Simulation summary

Si: silicon with 1 B, 1 P and 1 H added, and 1 Si removed, in charge state +1, structure 8041d7 / PBEsol / energy relative to the starting structure -0.18 eV